Q: What does GGA-PBE give for a slab model of the (10-10) surface of TiAgGe (thickness t ≈ 12 Å (ordered-cell indices), Zn substitution at the outermost Ag sites)?
A: The near-Fermi-level density of states (DOS, window half-width ≈ 0.2 eV) is 0.677 states/eV per atom, the spin polarization ratio near the Fermi energy is -6.94 % and the highest spin moment of any atom is 0.415 μB.